Calculated properties

Crystal & System & Method & Remark & Mean ICOHP for F-Au pairs where the added F binds to 2 Au [eV] & Mean fluorine–gold bond order (ICOBI) for added fluorine bound to 2 Au \\
\hline
Au(100) + 11.9 F/nm² (adsorbed on the bare surface) & 1.34 nm² cell & r2SCAN+rVV10 & a rebuilt layer, which a real surface needn't reach; from a provisional projection & -1.70 & 0.23 \\